[r²SCAN] Sr5Au4Ge in P4/mmm: D(E_F) with spin-orbit interaction = 0.58 per eV per atom
[r²SCAN] HfTiBiAs in P-6m2: D(E_F) with spin-orbit interaction = 0.32 per eV per atom
[r²SCAN] HfNb2Sb in Cmcm, No. 63: D(E_F) with spin-orbit interaction = 0.53 per eV per atom
[r²SCAN] Sc2Ir3Ge in R-3m, No. 166: D(E_F) with spin-orbit interaction = 0.65 per eV per atom
[r²SCAN] HfNi6Ga in P4/mmm, No. 123: D(E_F) with spin-orbit interaction = 0.55 per eV per atom
[r2SCAN+rVV10] Tl5NpS4 in C2/m, No. 12: D(E_F) with spin-orbit interaction = 0.23 per eV per atom
[r2SCAN+rVV10] CuSb2 in P-3m1, No. 164: D(E_F) with spin-orbit interaction = 0.44 per eV per atom
[r²SCAN] Ac2Ag2In in Cmmm, No. 65: D(E_F) with spin-orbit interaction = 0.60 per eV per atom
[r²SCAN] TiPt3Zn2 in P-3m1: D(E_F) with spin-orbit interaction = 0.55 per eV per atom, cohesive energy including spin-orbit coupling = 4.54 eV/atom
[r²SCAN] V12AlSb3 in Pmmm, No. 47: D(E_F) with spin-orbit interaction = 0.88 per eV per atom
[r²SCAN] Hf3Cu2Ge3 in Cmcm, No. 63: D(E_F) with spin-orbit interaction = 0.44 per eV per atom
[r²SCAN] V6Au2CN in P4/mmm: D(E_F) with spin-orbit interaction = 0.42 per eV per atom
[r²SCAN] Ca2Rh4GeSb3 in P-4m2: D(E_F) with spin-orbit interaction = 0.46 per eV per atom
[r²SCAN] Y2NiIr in Fm-3m, No. 225: D(E_F) with spin-orbit interaction = 0.55 per eV per atom, cohesive energy including spin-orbit coupling = 5.40 eV/atom
[r²SCAN] Ti5Ir in Cmmm: D(E_F) with spin-orbit interaction = 0.84 per eV per atom, cohesive energy including spin-orbit coupling = 5.30 eV/atom
[r²SCAN] Ti2CuAu in P4/mmm, No. 123: D(E_F) with spin-orbit interaction = 0.72 per eV per atom
[r2SCAN+rVV10] Tl3ScPa2Te6 in C2/m, No. 12: D(E_F) with spin-orbit interaction = 0.57 per eV per atom
[r²SCAN] HfNbRu2 in P4/mmm, No. 123: D(E_F) with spin-orbit interaction = 0.83 per eV per atom, cohesive energy including spin-orbit coupling = 6.67 eV/atom
[r²SCAN] Hf2ZrZn in P4/mmm, No. 123: D(E_F) with spin-orbit interaction = 1.00 per eV per atom, cohesive energy including spin-orbit coupling = 4.88 eV/atom
[r²SCAN] PdPtGa2 in P21, No. 4: D(E_F) with spin-orbit interaction = 0.22 per eV per atom
[r²SCAN] ZrIrPdGa in I-4m2, No. 119: D(E_F) with spin-orbit interaction = 0.19 per eV per atom
[r²SCAN] Hf2ZrNi4Ge4 in Immm, No. 71: D(E_F) with spin-orbit interaction = 0.27 per eV per atom
[r²SCAN] Au6SiBi2 in Fm-3m, No. 225: D(E_F) with spin-orbit interaction = 0.43 per eV per atom
[r2SCAN+rVV10] Cr2TiTe6 in C2/m, No. 12: D(E_F) with spin-orbit interaction = 0.34 per eV per atom